[DFT-r2SCAN] amorphous InGaZnO4 with a low mass density of 5.53 g cm⁻³, Zn atom (neighbours O at 1.92, 2.08, 2.11, 2.12 and 2.17 Å; nearest metal Ga at 2.90 Å; 2.27 Å from the defect) at interstitial H (charge +1; as a hydroxyl; nearest metals Zn at 2.3 Å, Zn at 2.4 Å, In at 2.5 Å, Ga at 2.7 Å and Ga at 3.4 Å) (remark: such values missed their lab check; a learned potential made the glass): quadrupole coupling C_Q of ⁶⁷Zn = -14.3 MHz, field-gradient asymmetry η = 0.85